Simulation summary

At the PBEsol level, RbLaO<sub>2</sub> [No. 160] (remark: doubtful) shows a direction-averaged hole mass m<sub>h</sub> (harmonic mean) of 2.785 m_0. At the r2SCAN level, SnCd<sub>2</sub>Zn<sub>2</sub>Te<sub>5</sub> [No. 160] shows a direction-averaged hole mass m<sub>h</sub> (harmonic mean) of 0.568 m_0. At the r2SCAN level, YRhTe [No. 216] shows a direction-averaged hole mass m<sub>h</sub> (harmonic mean) of 0.155 m_0, a G<sub>VRH</sub> of 48.78 GPa, a Young's modulus E in the Hill approximation of 126.9 GPa, a C11 of 177.5 GPa and a C12 of 70.12 GPa. At the r2SCAN level, KRbAgRhF<sub>6</sub> [No. 216] (remark: doubtful) shows a direction-averaged hole mass m<sub>h</sub> (harmonic mean) of 6.033 m_0. According to HSE06, K<sub>4</sub>ZnSb<sub>2</sub> [No. 166] (remark: doubtful) has a direction-averaged hole mass m<sub>h</sub> (harmonic mean) of 1.538 m_0. According to LDA, GaAlB<sub>2</sub>N<sub>4</sub> [No. 6] has a direction-averaged hole mass m<sub>h</sub> (harmonic mean) of 0.780 m_0. At the LDA level, LiScBr<sub>4</sub> [No. 10] shows a direction-averaged hole mass m<sub>h</sub> (harmonic mean) of 0.888 m_0. At the r2SCAN level, BaMg<sub>4</sub>O<sub>5</sub> [No. 12] shows a direction-averaged hole mass m<sub>h</sub> (harmonic mean) of 1.057 m_0. According to rVV10, MgBi<sub>2</sub>F<sub>8</sub> [No. 12] has a direction-averaged hole mass m<sub>h</sub> (harmonic mean) of 1.973 m_0, a G<sub>VRH</sub> of 25.92 GPa, a Young's modulus E in the Hill approximation of 69.85 GPa, a frequency of the highest optical mode at Γ in the computed cell of 527.7 cm-1 and a Voigt-Reuss-Hill Poisson ratio ν<sub>VRH</sub> of 0.347. According to SG4, CuInGa<sub>4</sub>S<sub>8</sub> [No. 111] has a direction-averaged hole mass m<sub>h</sub> (harmonic mean) of 1.280 m_0. According to r²SCAN+rVV10+SOC, C<sub>3</sub>ClN [No. 11] (remark: doubtful) has a direction-averaged hole mass m<sub>h</sub> (harmonic mean) of 1.439 m_0. According to PBEsol, AgMnInTe<sub>3</sub> [No. 1] (remark: doubtful) has a direction-averaged hole mass m<sub>h</sub> (harmonic mean) of 0.346 m_0. According to r²SCAN+D3(BJ)-ATM, MgZn<sub>5</sub>S<sub>4</sub>Se<sub>2</sub> [No. 156] has a direction-averaged hole mass m<sub>h</sub> (harmonic mean) of 0.460 m_0. At the r2SCAN level, BaAu<sub>2</sub>O<sub>2</sub> [No. 141] shows a direction-averaged hole mass m<sub>h</sub> (harmonic mean) of 0.471 m_0. According to sX-LDA, Li<sub>2</sub>BiAsO<sub>6</sub> [No. 5] (remark: doubtful) has a direction-averaged hole mass m<sub>h</sub> (harmonic mean) of 2.721 m_0. At the PBEsol level, In<sub>3</sub>Al<sub>4</sub>Sb<sub>7</sub> [No. 160] shows a direction-averaged hole mass m<sub>h</sub> (harmonic mean) of 0.091 m_0. According to BEEF-vdW, CsSnH [No. 40] has a direction-averaged hole mass m<sub>h</sub> (harmonic mean) of 2.031 m_0, a G<sub>VRH</sub> of 5.55 GPa, a Young's modulus E in the Hill approximation of 14.18 GPa, a Voigt-Reuss-Hill Poisson ratio ν<sub>VRH</sub> of 0.279 and a longitudinal sound velocity v<sub>l</sub> (polycrystalline) of 2.181 km/s. According to PBEsol, KHgF [No. 129] (remark: doubtful) has a direction-averaged hole mass m<sub>h</sub> (harmonic mean) of 0.318 m_0. At the LDA level, CdB<sub>2</sub>GeO<sub>6</sub> [No. 148] shows a direction-averaged hole mass m<sub>h</sub> (harmonic mean) of 1.588 m_0, a G<sub>VRH</sub> of 76.65 GPa, a Young's modulus E in the Hill approximation of 200.8 GPa, a C11 of 381.5 GPa and a C12 of 143.6 GPa. According to r2SCAN, Pb<sub>2</sub>CdSSe<sub>2</sub> [No. 164] has a direction-averaged hole mass m<sub>h</sub> (harmonic mean) of 0.386 m_0. According to PBEsol, In<sub>4</sub>S<sub>4</sub>TeSe [No. 44] (remark: doubtful) has a direction-averaged hole mass m<sub>h</sub> (harmonic mean) of 3.006 m_0. According to r2SCAN, Ba<sub>2</sub>PI [No. 160] (remark: doubtful) has a direction-averaged hole mass m<sub>h</sub> (harmonic mean) of 2.308 m_0. According to r2SCAN, CaMg<sub>7</sub>Se<sub>8</sub> [No. 216] (remark: doubtful) has a direction-averaged hole mass m<sub>h</sub> (harmonic mean) of 0.957 m_0. At the PBEsol level, Ag<sub>6</sub>AsPS<sub>8</sub> [No. 6] shows a direction-averaged hole mass m<sub>h</sub> (harmonic mean) of 0.827 m_0, a G<sub>VRH</sub> of 15.17 GPa, a Young's modulus E in the Hill approximation of 41.86 GPa, a frequency of the highest optical mode at Γ in the computed cell of 500.1 cm-1, an E<sub>mix</sub> (ref. Ag<sub>3</sub>PS<sub>4</sub> and Ag<sub>3</sub>AsS<sub>4</sub>, both Pmn21) of 1.125 meV atom⁻¹ and a Voigt-Reuss-Hill Poisson ratio ν<sub>VRH</sub> of 0.379.